r²SCAN run on Pbcn-phase Hf0.5Zr0.5O2 with Lu substituting 6.25% of the cations, compensated by O vacancies at 1.56% of O sites, stress-free, one quasi-random Hf15Zr15Lu2O63 cell (remark: not checked against measurements) finished: min(apc, bpc, cpc) = 4.968 Å, median of the three pseudocubic lattice parameters = 5.246 Å, pseudocubic long-axis length = 5.725 Å
DFT-LDA run on Al-doped antipolar orthorhombic Pbca Hf0.5Zr0.5O2 with 6.25% Al on the cation sites and 1.56% charge-compensating O vacancies on the O sites, clamped to the polar phase's (111) plane at +3% biaxial strain, in its own lowest orientation, one quasi-random Hf15Zr15Al2O63 cell (remark: not checked against measurements) finished: min(apc, bpc, cpc) = 5.022 Å, median of the three pseudocubic lattice parameters = 5.062 Å, pseudocubic long-axis length = 5.222 Å
GGA-PBEsol run on tetragonal (P42/nmc) ZrO2 with Zn on 3.12% of the cation sites and W on 3.12% of the cation sites, stress-free, one quasi-random Zr30ZnWO64 cell (remark: not checked against measurements) finished: min(apc, bpc, cpc) = 5.068 Å, median of the three pseudocubic lattice parameters = 5.070 Å, pseudocubic long-axis length = 5.206 Å
HSE run on antimony-doped Hf0.5Zr0.5O2, monoclinic P21/c polymorph, 18.8% cation-site substitution, 4.69% of O sites vacant as compensation, stress-free, one quasi-random Hf13Zr13Sb6O61 cell (remark: not checked against measurements) finished: min(apc, bpc, cpc) = 5.164 Å, median of the three pseudocubic lattice parameters = 5.223 Å, pseudocubic long-axis length = 5.409 Å